DFT results

| Compound | Case | Functional | Remark | Result |
|---|---|---|---|---|
| Si(110) with an overlayer of SiO2 | Si atom (bonded to 1 O at 1.66 Å and 3 Si at 2.32 to 2.35 Å; 4.9 Å from the defect's centre; 1.1 Å into the Si from the interface) at interstitial H (charge -1; 0.3 Å into the Si from the interface) in a stack | HSE06 ΔSCF | atoms' shifts narrowly missed their lab check; one small model of the interface; the frozen core made Si's shifts 12% too large in test molecules | Si 2p core-level binding-energy shift ΔE_B from the average peak position inside the pristine silicon 0.39 eV |
| SiO2 on 4H-SiC(1-100) | Si atom (bonded to 2 O at 1.64 to 1.66 Å, 1 C at 1.87 Å and 1 Si at 2.51 Å; 1.5 Å from the defect's centre; 0.4 Å into the amorphous SiO2 from the interface) at an O vacancy (charge 0; 0.3 Å into the amorphous SiO2 from the interface) in a stack | HSE06 ΔSCF | atoms' shifts narrowly missed their lab check; one small model of the interface; the frozen core made Si's shifts 12% too large in test molecules | ΔE_B(Si 2p) relative to the same atom in the defect-free system -0.72 eV |
| monoclinic HfO2(001) on amorphous SiO2 | Si atom (bonded to 4 O at 1.57 to 1.75 Å; 2.6 Å from the defect's centre; 1.1 Å into the amorphous SiO2 from the interface) at an O vacancy (charge +2; 1.9 Å into the amorphous SiO2 from the interface) in a stack | PBEsol ΔSCF on HSE06 geometries | atoms' shifts narrowly missed their lab check; one small model of the interface; includes a wider rearrangement of the stack; the frozen core made Si's shifts 12% too large in test molecules | ΔE_B(Si 2p) referenced to the average line position inside the a-SiO2 layer without the defect 0.68 eV; initial-state component of the Si 2p binding-energy shift, referenced to the average peak position inside the pristine a-SiO2 1.07 eV; core-hole relaxation contribution to the Si 2p chemical shift vs. the defect-free a-SiO2 interior average -0.39 eV |